| compound | system | theory | remark | final-state (screening) contribution to the Hf 4f binding energy shift relative to the same atom in the defect-free structure [eV] |
|---|---|---|---|---|
| bilayer of a-Hf0.5Zr0.5O2 on top of a-SiO2 | Hf atom (bonded to 6 O at 2.02 to 2.22 Å and 1 H at 2.20 Å; bonded to the added H; 3.4 Å into the amorphous Hf0.5Zr0.5O2 from the interface) at interstitial H (charge -2; spin moment 1 μB; 4.5 Å into the amorphous Hf0.5Zr0.5O2 from the interface) in a stack | PBEsol ΔSCF on HSE06 geometries | atoms' shifts narrowly missed their lab check; one small model of the interface; includes a wider rearrangement of the stack; includes a move of the unpaired electrons, which photoemission may not show; the frozen core made Hf's shifts 21% too large in test molecules | -0.53 |